Simulation summary

CaSn2S3 [I4/mmm]
functional: AM05
V/N: 24.0 Å³/atom

La2Pd2Ge [Immm]
functional: r2SCAN
remark: doubtful
ħω_p (directional average): 2.459 eV

NbAgNi4 [F-43m]
functional: optB88-vdW
V/N: 12.8 Å³/atom

HfTi2GaB [P4/mmm]
functional: HSE06
remark: without LO-TO splitting
highest optical phonon frequency at Γ: 719 cm⁻¹